Q: What does hybrid DFT (HSE06) give for LiAgIn2S4 (I-4)?
A: The formation enthalpy is -0.82 eV atom⁻¹.

Q: What does vdW-DF3-opt2 give for LaNb2Ru3 (P4/mmm) (biaxially strained by +2.4% in the (100) plane)?
A: The DOS within ~0.2 eV of E_F is 0.714 states/eV per atom.

Task: estimate the DFT-PBEsol result for ordered Mg0.25Hg0.25Zn0.5S (R3m).
Answer: B_0 66 GPa

Q: What does MACE-MPA-0+D3(BJ) (machine-learned potential) give for MgZnCdO3 (P1)?
A: The B_0 is 110 GPa.

Task: estimate the MS-PBEl result for Ir2InPb (P4/mmm) (lattice fixed to that of Ir2InGa) (remark: doubtful).
Answer: average v_F 8.351 10⁵ m/s

Task: estimate the hybrid DFT (HSE06) result for ordered Rb2PdSe1.5S0.5 (Cm).
Answer: formation enthalpy -1.03 eV atom⁻¹

Task: estimate the DFT (r2SCAN) result for ZnSc3Ru2 (P4/mmm).
Answer: DOS within ~0.2 eV of E_F 0.603 states/eV per atom, direction-averaged Drude plasma frequency 5.776 eV, ħω_p,ab 5.703 eV, Drude plasma frequency for light polarized along c 5.920 eV, (ρλ)_avg over directions 9.081 10⁻¹⁶ Ω m² and product of resistivity and electron mean free path in the ab plane 8.850 10⁻¹⁶ Ω m²

Task: estimate the hybrid DFT (HSE06) result for TiAu4 (I4/m) (uniaxial [100] strain of +1.5%).
Answer: DOS within ~0.2 eV of E_F 0.308 states/eV per atom, ΔE vs. the undeformed cell 0.874 meV/atom and uniaxial stress (tension positive) 1.181 GPa

Task: estimate the DFT (r2SCAN) result for AgAlSe2 (P3m1).
Answer: theoretical density 5.678 g cm⁻³, nearest-neighbor distance averaged over all atoms 2.550 Å, lattice constant a 3.722 Å, c 7.136 Å and min. NN distance for Ag 2.540 Å
Experimentally, AgAlSe2 (chalcopyrite, I-42d) has a density of 5.07 g/cm³ (X-ray).

Task: estimate the ωB97X result for chalcopyrite CuAlSe2 (+2% biaxial (100) strain at constant perpendicular cell length).
Answer: calculated VBM–CBM gap 6.57 eV
As measured, unstrained CuAlSe2 (chalcopyrite, I-42d) has a band gap of 2.7 eV (298 K).

Task: estimate the HISS result for In2Au3P5 (R3m).
Answer: calculated VBM–CBM gap 0.00 eV

Q: What does DFT-PBEsol give for TaNbAgNi (P4mm)?
A: The ρ_0 × λ (∥ c) is 17.21 10⁻¹⁶ Ω m².

Q: What does PET-MAD-S 1.6 (machine-learned potential) give for Pb5SnTe6 (C2/m) (+2.25% biaxial strain in the (100) plane)?
A: The volume is 35.3 Å3/atom.

Q: What does HSE06+BSE give for Ca2LaTaO6 (R-3) (remark: doubtful)?
A: The E_B of the lowest-lying direct exciton is 0.871 eV, the optical gap (lowest bright exciton) is 4.699 eV and the refractive index at 589 nm including excitonic effects is 2.151.

Q: What does DFT-PBEsol give for V6Mo (R-3) (+3% biaxial (0001) strain at constant perpendicular cell length)?
A: The DOS within ~0.2 eV of E_F is 1.541 states/eV per atom, the ΔE vs. the undeformed cell is 31.11 meV/atom and the half-trace of the in-plane stress tensor (compression negative) is 11.62 GPa.

Task: estimate the PET-OMat-S (machine-learned potential) result for Al2BP3 (I-4m2) (+6.75% [001]/[110] shear strain).
Answer: ΔE vs. the undeformed cell 17.31 meV/atom and shear stress τ 4.562 GPa

Task: estimate the hybrid DFT (HSE06) result for PbSnTe2 (R3m).
Answer: calculated smallest direct gap 1.374 eV

Q: What does DFT (r2SCAN) give for ScAgZnAl (F-43m)?
A: The formation enthalpy is -0.35 eV atom⁻¹.

Task: estimate the hybrid DFT (HSE06) result for ordered Si0.5Ge0.25Sn0.25 (Fmm2).
Answer: calculated smallest direct gap 0.744 eV

Q: What does DFT (r2SCAN) give for Ta2Mo2CN (Imm2)?
A: The λ is 0.539 and the electron mean free path λ (300 K) is 4.437 nm.

Q: What does DFT (LDA) give for Pb3SnSe4 (R-3m) (-3% biaxial (0001) strain at constant perpendicular cell length)?
A: The ΔE vs. the undeformed cell is 21.11 meV/atom and the half-trace of the in-plane stress tensor (compression negative) is -4.497 GPa.

Q: What does DFT-PBEsol give for CoNi2 (I4/mmm) (biaxially strained by -1% in the (001) plane)?
A: The DOS within ~0.2 eV of E_F is 0.962 states/eV per atom, the average v_F is 3.490 10⁵ m/s, the spin polarization ratio near the Fermi energy is -68.28 %, the max. atomic spin moment m_s is 1.728 μB, the ΔE vs. the undeformed cell is 2.139 meV/atom and the half-trace of the in-plane stress tensor (compression negative) is -3.551 GPa.

Q: What does r2SCAN+D3(BJ) give for K4H3F (I4/mmm) (under 3 GPa)?
A: The lowest q = 0 optical phonon frequency ν_opt (minus sign if imaginary) is 79.39 cm⁻¹, the orientationally averaged electronic relative permittivity ε_r,∞ is 2.497, the orientationally averaged refractive index in the long-wavelength limit is 1.580 and the birefringence (n_e − n_o) is -0.004.

Q: What does hybrid DFT (HSE06) give for CsInF2Cl2 (P4/mmm)?
A: The formation enthalpy is -2.19 eV atom⁻¹.